Q: What does r2SCAN meta-GGA give for a Ti-on-Hf substitution (Ti(Hf)) in tetragonal HfO2 (remark: this charge state isn't settled)?
A: The Ti–O nearest-neighbour bond length for charge +2 is 1.86 angstrom, the Δr(Ti) from the lattice site, q = +2 is 0.37 angstrom, the Ti–O nearest-neighbour bond length for charge -2 is 2.13 angstrom, the Δr(Ti) from the lattice site, q = -2 is 0.22 angstrom, the Ti–O nearest-neighbour bond length for charge -4 is 2.08 angstrom and the Δr(Ti) from the lattice site, q = -4 is 0.62 angstrom.

Q: What does DD-RSH-CAM give for a Ti-on-Zn substitution (Ti(Zn)) in OZn?
A: The Ti–O nearest-neighbour bond length for charge +2 is 1.82 angstrom, the Δr(Ti) from the lattice site, q = +2 is 0.01 angstrom, the Ti–O nearest-neighbour bond length for charge +1 is 1.91 angstrom and the Δr(Ti) from the lattice site, q = +1 is 0.06 angstrom.

Task: estimate the r2SCAN meta-GGA result for a Ti-on-Nb substitution (Ti(Nb)) in rhombohedral LiNbO3 in No. 161 (remark: this charge state isn't settled).
Answer: Ti–O nearest-neighbour bond length for charge +3 1.77 angstrom, Δr(Ti) from the lattice site, q = +3 0.65 angstrom, Ti–O nearest-neighbour bond length for charge +2 1.80 angstrom and Δr(Ti) from the lattice site, q = +2 0.60 angstrom

Q: What does r2SCAN meta-GGA give for a Ti-on-Si substitution (Ti(Si)) in hafnon (HfO4Si) (remark: this charge state isn't settled)?
A: The Ti–O nearest-neighbour bond length for charge +1 is 1.76 angstrom and the Δr(Ti) from the lattice site, q = +1 is 0.06 angstrom.

Q: What does HSE06 hybrid DFT give for an interstitial Ti atom (Ti(i)) in trigonal FOY?
A: The Ti–O nearest-neighbour bond length for charge +4 is 1.82 angstrom, the Ti–O nearest-neighbour bond length for charge +3 is 2.01 angstrom, the Ti–O nearest-neighbour bond length for charge +2 is 2.17 angstrom, the Ti–O nearest-neighbour bond length for charge +1 is 2.21 angstrom and the Ti–O nearest-neighbour bond length for charge 0 is 2.28 angstrom.

Task: estimate the r2SCAN meta-GGA result for a Ti-on-Y substitution (Ti(Y)) in bixbyite O3Y2 (site 8a, first coordination shell 6 × O, average site–O distance 2.28 Å) (remark: this charge state isn't settled).
Answer: Ti–O nearest-neighbour bond length for charge -2 2.05 angstrom and Δr(Ti) from the lattice site, q = -2 0.01 angstrom

Task: estimate the HSE06 hybrid DFT result for Ti on Zr's site in PbZrO3 in Pbam (remark: this charge state isn't settled).
Answer: Ti–O nearest-neighbour bond length for charge -3 1.98 angstrom and Δr(Ti) from the lattice site, q = -3 0.03 angstrom

Q: What does DD-RSH-CAM give for an interstitial Ti atom (Ti(i)) in MgO?
A: The Ti–O nearest-neighbour bond length for charge +3 is 1.92 angstrom, the Ti–O nearest-neighbour bond length for charge +2 is 1.84 angstrom, the Ti–O nearest-neighbour bond length for charge +1 is 1.97 angstrom and the Ti–O nearest-neighbour bond length for charge 0 is 1.76 angstrom.

Q: What does r2SCAN meta-GGA give for a Ti-on-Ge substitution (Ti(Ge)) in rutile GeO2 in No. 136 (remark: this charge state isn't settled)?
A: The Ti–O nearest-neighbour bond length for charge +1 is 1.84 angstrom and the Δr(Ti) from the lattice site, q = +1 is 0.15 angstrom.

Q: What does DD-RSH-CAM give for an interstitial Ti atom (Ti(i)) in sinoite (N2OSi2)?
A: The Ti–O nearest-neighbour bond length for charge +3 is 2.08 angstrom, the Ti–O nearest-neighbour bond length for charge +2 is 2.18 angstrom, the Ti–O nearest-neighbour bond length for charge +1 is 2.23 angstrom, the Ti–N nearest-neighbour bond length for charge -1 is 2.30 angstrom and the Ti–O nearest-neighbour bond length for charge -3 is 1.94 angstrom.

Task: estimate the HSE06 hybrid DFT result for interstitial Ti in ZrO2 in Pca21.
Answer: Ti–O nearest-neighbour bond length for charge +4 1.88 angstrom, Ti–O nearest-neighbour bond length for charge +3 1.91 angstrom, Ti–O nearest-neighbour bond length for charge +2 1.93 angstrom, Ti–O nearest-neighbour bond length for charge +1 1.95 angstrom and Ti–O nearest-neighbour bond length for charge 0 2.03 angstrom

Q: What does DD-RSH-CAM give for an interstitial Ti atom (Ti(i)) in ceria (CeO2) (remark: this charge state isn't settled)?
A: The Ti–O nearest-neighbour bond length for charge +5 is 1.82 angstrom, the Ti–O nearest-neighbour bond length for charge +4 is 1.84 angstrom and the Ti–O nearest-neighbour bond length for charge +2 is 2.24 angstrom.

Task: estimate the r2SCAN meta-GGA result for an interstitial Ti atom (Ti(i)) in rhombohedral AlLaO3 in No. 167 (remark: this charge state isn't settled).
Answer: Ti–O nearest-neighbour bond length for charge +2 1.91 angstrom

Task: estimate the DD-RSH-CAM result for Ti on Al's site in alpha-Al2O3 in R-3c (remark: this charge state isn't settled).
Answer: Ti–O nearest-neighbour bond length for charge +1 1.86 angstrom, Δr(Ti) from the lattice site, q = +1 0.03 angstrom, Ti–O nearest-neighbour bond length for charge 0 1.92 angstrom, Δr(Ti) from the lattice site, q = 0 0.05 angstrom, Ti–O nearest-neighbour bond length for charge -1 2.03 angstrom and Δr(Ti) from the lattice site, q = -1 0.09 angstrom